BaB2S4 [Cc] was studied in r²SCAN, where its rms displacement at 298 K (Ba, a) equals 0.147 Å, its rms displacement at 298 K (Ba, b) equals 0.132 Å, its rms displacement at 298 K (Ba, c) equals 0.118 Å, its rms displacement at 298 K (B, a) equals 0.120 Å, its rms displacement at 298 K (B, b) equals 0.111 Å and its rms displacement at 298 K (B, c) equals 0.095 Å.
Sr2CrN3 [P-1] was studied in r²SCAN, where its rms displacement at 298 K (N, a) equals 0.102 Å, its rms displacement at 298 K (N, b) equals 0.092 Å and its rms displacement at 298 K (N, c) equals 0.086 Å.
Within r²SCAN, Ca4Ta2O9 [P-3c1] is found to have a rms displacement at 298 K (Ca, c) of 0.083 Å, a rms displacement at 298 K (Ca, perpendicular to c) of 0.077 Å, a rms displacement at 298 K (Ta, c) of 0.064 Å, a rms displacement at 298 K (Ta, perpendicular to c) of 0.063 Å, a rms displacement at 298 K (O, c) of 0.086 Å and a rms displacement at 298 K (O, perpendicular to c) of 0.082 Å.
Sr3Ga2N4 [Pnna] was studied in r²SCAN, where its rms displacement at 298 K (N, a) equals 0.094 Å, its rms displacement at 298 K (N, b) equals 0.081 Å and its rms displacement at 298 K (N, c) equals 0.098 Å.
Within r²SCAN+rVV10, C10H8CdN2O2S2 [P21/c] is found to have a rms displacement at 298 K (O, a) of 0.125 Å, a rms displacement at 298 K (O, b) of 0.151 Å, a rms displacement at 298 K (O, c) of 0.148 Å, a rms displacement at 298 K (S, a) of 0.141 Å, a rms displacement at 298 K (S, b) of 0.151 Å and a rms displacement at 298 K (S, c) of 0.144 Å.
Ba3P14 [P21/c] was studied in r²SCAN, where its rms displacement at 298 K (Ba, a) equals 0.137 Å, its rms displacement at 298 K (Ba, b) equals 0.130 Å, its rms displacement at 298 K (Ba, c) equals 0.128 Å, its rms displacement at 298 K (P, a) equals 0.131 Å, its rms displacement at 298 K (P, b) equals 0.132 Å and its rms displacement at 298 K (P, c) equals 0.140 Å.
Within r²SCAN+U, KLi3Fe(C2O4)3 [C2/c] is found to have a rms displacement at 298 K (O, a) of 0.149 Å, a rms displacement at 298 K (O, b) of 0.147 Å and a rms displacement at 298 K (O, c) of 0.147 Å.
Within r²SCAN, RbLuBeF6 [P21/m] is found to have a rms displacement at 298 K (Be, a) of 0.087 Å, a rms displacement at 298 K (Be, b) of 0.086 Å, a rms displacement at 298 K (Be, c) of 0.086 Å, a rms displacement at 298 K (F, a) of 0.105 Å, a rms displacement at 298 K (F, b) of 0.115 Å and a rms displacement at 298 K (F, c) of 0.113 Å.
Ba2HBr2F [P-4m2] was studied in r²SCAN+rVV10, where its rms displacement at 298 K (F, c) equals 0.117 Å and its rms displacement at 298 K (F, perpendicular to c) equals 0.115 Å.
Ag2InBS4 [I-4] was studied in r²SCAN, where its rms displacement at 298 K (S, c) equals 0.123 Å and its rms displacement at 298 K (S, perpendicular to c) equals 0.107 Å.
MnAlSi [I4mm] was studied in r²SCAN, where its rms displacement at 298 K (Mn, c) equals 0.055 Å, its rms displacement at 298 K (Mn, perpendicular to c) equals 0.047 Å, its rms displacement at 298 K (Al, c) equals 0.057 Å, its rms displacement at 298 K (Al, perpendicular to c) equals 0.066 Å, its rms displacement at 298 K (Si, c) equals 0.062 Å and its rms displacement at 298 K (Si, perpendicular to c) equals 0.062 Å.
Within r²SCAN, BaAg2O2 [I41/amd] is found to have a rms displacement at 298 K (Ag, c) of 0.138 Å, a rms displacement at 298 K (Ag, perpendicular to c) of 0.126 Å, a rms displacement at 298 K (Ba, c) of 0.091 Å, a rms displacement at 298 K (Ba, perpendicular to c) of 0.118 Å, a rms displacement at 298 K (O, c) of 0.100 Å and a rms displacement at 298 K (O, perpendicular to c) of 0.151 Å.
Within r²SCAN, Na2PtSe2 [Cmc21] is found to have a rms displacement at 298 K (Na, a) of 0.161 Å, a rms displacement at 298 K (Na, b) of 0.142 Å, a rms displacement at 298 K (Na, c) of 0.166 Å, a rms displacement at 298 K (Pt, a) of 0.082 Å, a rms displacement at 298 K (Pt, b) of 0.107 Å and a rms displacement at 298 K (Pt, c) of 0.101 Å.
ZnTiTeO6 [P-31c] was studied in r²SCAN, where its rms displacement at 298 K (Zn, c) equals 0.093 Å, its rms displacement at 298 K (Zn, perpendicular to c) equals 0.096 Å, its rms displacement at 298 K (Ti, c) equals 0.096 Å, its rms displacement at 298 K (Ti, perpendicular to c) equals 0.067 Å, its rms displacement at 298 K (Te, c) equals 0.069 Å and its rms displacement at 298 K (Te, perpendicular to c) equals 0.061 Å.
BaSrZnN2 [I4mm] was studied in r²SCAN, where its rms displacement at 298 K (N, c) equals 0.099 Å and its rms displacement at 298 K (N, perpendicular to c) equals 0.125 Å.
Within r²SCAN+rVV10, Sr3P4 [Fdd2] is found to have a rms displacement at 298 K (Sr, a) of 0.097 Å, a rms displacement at 298 K (Sr, b) of 0.101 Å, a rms displacement at 298 K (Sr, c) of 0.096 Å, a rms displacement at 298 K (P, a) of 0.096 Å, a rms displacement at 298 K (P, b) of 0.096 Å and a rms displacement at 298 K (P, c) of 0.093 Å.
CdZnS2 [Pmc21] was studied in r²SCAN, where its rms displacement at 298 K (S, a) equals 0.103 Å, its rms displacement at 298 K (S, b) equals 0.102 Å and its rms displacement at 298 K (S, c) equals 0.102 Å.
Within r²SCAN+U, YMnAlO5 [Pbam] is found to have a rms displacement at 298 K (Y, a) of 0.060 Å, a rms displacement at 298 K (Y, b) of 0.053 Å, a rms displacement at 298 K (Y, c) of 0.060 Å, a rms displacement at 298 K (Mn, a) of 0.055 Å, a rms displacement at 298 K (Mn, b) of 0.050 Å and a rms displacement at 298 K (Mn, c) of 0.048 Å.
γ-titanium monoaluminide [P4/mmm] was studied in r²SCAN, where its rms displacement at 298 K (Ti, c) equals 0.075 Å, its rms displacement at 298 K (Ti, perpendicular to c) equals 0.070 Å, its rms displacement at 298 K (Al, c) equals 0.070 Å and its rms displacement at 298 K (Al, perpendicular to c) equals 0.076 Å.
Ba2GeN2 [Cmce] was studied in r²SCAN, where its rms displacement at 298 K (Ba, a) equals 0.114 Å, its rms displacement at 298 K (Ba, b) equals 0.104 Å, its rms displacement at 298 K (Ba, c) equals 0.109 Å, its rms displacement at 298 K (Ge, a) equals 0.119 Å, its rms displacement at 298 K (Ge, b) equals 0.096 Å and its rms displacement at 298 K (Ge, c) equals 0.104 Å.
Within r²SCAN, FeTeS [Pmn21] is found to have a rms displacement at 298 K (Fe, a) of 0.062 Å, a rms displacement at 298 K (Fe, b) of 0.056 Å, a rms displacement at 298 K (Fe, c) of 0.058 Å, a rms displacement at 298 K (Te, a) of 0.060 Å, a rms displacement at 298 K (Te, b) of 0.058 Å and a rms displacement at 298 K (Te, c) of 0.058 Å.
Na2Ge3P3 [C2/m] was studied in r²SCAN, where its rms displacement at 298 K (Na, a) equals 0.198 Å, its rms displacement at 298 K (Na, b) equals 0.153 Å, its rms displacement at 298 K (Na, c) equals 0.167 Å, its rms displacement at 298 K (Ge, a) equals 0.107 Å, its rms displacement at 298 K (Ge, b) equals 0.094 Å and its rms displacement at 298 K (Ge, c) equals 0.113 Å.
BaYCuSe3 [Cmcm] was studied in r²SCAN+rVV10, where its rms displacement at 298 K (Cu, a) equals 0.131 Å, its rms displacement at 298 K (Cu, b) equals 0.120 Å, its rms displacement at 298 K (Cu, c) equals 0.115 Å, its rms displacement at 298 K (Se, a) equals 0.090 Å, its rms displacement at 298 K (Se, b) equals 0.096 Å and its rms displacement at 298 K (Se, c) equals 0.095 Å.
Ba4PbCl10 [R-3m] was studied in r²SCAN+rVV10, where its rms displacement at 298 K (Ba, c) equals 0.120 Å, its rms displacement at 298 K (Ba, perpendicular to c) equals 0.114 Å, its rms displacement at 298 K (Pb, c) equals 0.130 Å, its rms displacement at 298 K (Pb, perpendicular to c) equals 0.265 Å, its rms displacement at 298 K (Cl, c) equals 0.130 Å and its rms displacement at 298 K (Cl, perpendicular to c) equals 0.129 Å.